Simulation summary

Task: estimate the MS1 result for tetragonal ScMnAu2 (#123) (fixed ScMnPt2 cell).
Answer: computed band gap E_g 0.0 eV

Task: estimate the PBEsol result for triclinic AlAu3O6 (#2) (remark: doubtful: it relaxed to a cell whose proportions differ from the given one's by over 8%).
Answer: conduction-band effective mass 1.23 m₀

Q: What does r2SCAN give for monoclinic Pb4HgTe5 (#12)?
A: The ΔE_f is -0.4 eV atom⁻¹.

Q: What does PET-OMat-S (machine-learned potential) give for tetragonal TaPd6Al (#123)?
A: The polycrystalline shear modulus in the Voigt-Reuss-Hill approximation is 80.84 GPa, the Young's modulus (Voigt–Reuss–Hill average) is 209.4 GPa, the elastic tensor component C11 is 260.2 GPa, the elastic tensor component C12 is 125.5 GPa, the elastic tensor component C13 is 131.3 GPa and the elastic tensor component C33 is 239.4 GPa.

Q: What does PBEsol give for hexagonal CoB (#194)?
A: The ΔE_f is -0.3 eV atom⁻¹.

Task: estimate the PBEsol result for monoclinic Sb2RuFeO6 (#8).
Answer: ΔE_f -1.1 eV atom⁻¹

Task: estimate the HSE06 result for triclinic BaNa2GeSSe3 (#1).
Answer: mass per unit volume 4.115 g/cm3, average nearest-neighbor distance 2.573 Å, length of lattice vector a 7.288 Å, lattice constant b 7.296 Å and c-axis length 7.966 Å

Q: What does r2SCAN give for alpha-Sr2VO4 (#139) (-1.5% (001) biaxial strain)?
A: The total magnetic moment per atom is 0.1 μB per atom.